Compound & System & Theory & Remark & Result \\
\hline
an extra C atom in amorphous WSi2 & in one cell, at the highest saddle of the easiest endless path, with nearby atoms Si 1.84, W 1.97, W 2.18, W 2.45 Å away, without zero-point energy & r2SCAN & not checked against measurements; a cell of the glass isn't fully settled; for H in metallic glasses such barriers are mostly above the measured ones; a learned potential made the glass & activation energy of permeation (per atom, from diamond) 2.54 eV; diffusion barrier 2.52 eV \\
added hydrogen atom in amorphous Ir$_{45}$Ta$_{55}$ & single-cell value without ZPE, topmost saddle of the optimal percolation path, neighbors Ta (1.80 Å), Ta (1.80 Å), Ta (1.83 Å) & RPBE on rescaled r2SCAN geometries & the same calculation in r2SCAN missed its lab check on diffusion barriers; for H in metallic glasses such barriers are mostly above the measured ones; a learned potential made the glass & per-atom activation energy of the permeation coefficient with H$_{2}$ gas as the reference state 0.62 eV; diffusion barrier 0.82 eV \\
added hydrogen atom in amorphous Ta$_{50}$N$_{32}$O$_{18}$ & in one cell, at the highest saddle of the easiest endless path, with nearby atoms Ta 1.75, Ta 1.77, N 1.89 Å away, without zero-point energy & RPBE on rescaled r2SCAN geometries & not checked against measurements; for H in metallic glasses such barriers are mostly above the measured ones; a learned potential made the glass & per-atom activation energy of the permeation coefficient with H$_{2}$ gas as the reference state 0.69 eV; diffusion barrier 1.12 eV \\
an extra O atom in amorphous Ta50C25N25 & in one cell, at the highest saddle of the easiest endless path, with nearby atoms Ta 1.92, Ta 2.01, Ta 2.09 Å away, without zero-point energy & RPBE on rescaled r2SCAN geometries & not checked against measurements; a saddle's energy may be too low, if the glass itself settled; for H in metallic glasses such barriers are mostly above the measured ones; a learned potential made the glass & per-atom activation energy of the permeation coefficient with spin-triplet O$_{2}$ gas as the reference -0.79 eV; diffusion barrier 2.38 eV \\
added hydrogen atom in amorphous Ta$_{36}$Si$_{14}$N$_{50}$ & zero-point energy omitted, average of the model structures & RPBE on rescaled r2SCAN geometries & not checked against measurements; a cell of the glass isn't fully settled; for H in metallic glasses such barriers are mostly above the measured ones; a learned potential made the glass & per-atom activation energy of the permeation coefficient with H$_{2}$ gas as the reference state 1.27 eV; diffusion barrier 1.55 eV \\
added hydrogen atom in amorphous Ti$_{35}$Al$_{15}$N$_{50}$ & in one cell, at the highest saddle of the easiest endless path, with nearby atoms Ti 1.69, Al 1.88, N 2.06 Å away, without zero-point energy & r2SCAN & not checked against measurements; one hop may have a higher saddle; for H in metallic glasses such barriers are mostly above the measured ones; a learned potential made the glass & per-atom activation energy of the permeation coefficient with H$_{2}$ gas as the reference state 1.34 eV; diffusion barrier 2.16 eV \\
added oxygen atom in amorphous W$_{36}$Si$_{14}$N$_{50}$ & zero-point energy omitted, average of the model structures & RPBE on rescaled r2SCAN geometries & not checked against measurements; for H in metallic glasses such barriers are mostly above the measured ones; a learned potential made the glass & per-atom activation energy of the permeation coefficient with spin-triplet O$_{2}$ gas as the reference -0.07 eV; diffusion barrier 3.37 eV \\
added fluorine atom in amorphous TiN & zero-point energy omitted, average of the model structures & PBEsol on rescaled r2SCAN geometries & not checked against measurements; a cell of the glass isn't fully settled; for H in metallic glasses such barriers are mostly above the measured ones; a learned potential made the glass & per-atom activation energy of the permeation coefficient with F$_{2}$ gas as the reference state -1.29 eV \\